{"compound": "cubic metallic rhodium (Rh)", "space_group": "Fm-3m", "system": "cleavage fracture on a (111) plane decorated with Se_Rh substitutional defects, Se areal density 4.0 nm⁻², i.e. 1 per 4 in-plane primitive cells, uncharged cell, interlayer spacing 2.19 Å at the cut", "method": "RPBE on rescaled r2SCAN geometries", "remark": "the same calculation in r2SCAN missed its lab check; may be of another magnetic state", "change in relaxed work of separation per Se atom (bulk-to-surface segregation energy, negative if embrittling) [eV]": -1.87, "change in relaxed work of separation ΔW_sep/W_sep,0 relative to the pure crystal [%]": -31.8}